Computed values

NaLiBi₂O₆ [P1̄, #2] / r²SCAN+rVV10 / atomic volume: 14 Å³ per atom
Ba₃Au(PF₆)₈(111) slab [Fmm2, #42] / r²SCAN (remark: perhaps lowered by a distortion) / surface energy per unit area: 0.2 J/m^2
Zr₄SnB₂N₂ [R3m, #160] / r²SCAN / atomic volume: 14 Å³ per atom
KMgAs(001) slab [P4/nmm, #129] / r²SCAN+rVV10 / depth of the valence band maximum below the vacuum level in semilocal DFT: 2.11 eV / semilocal EA: 0.04 eV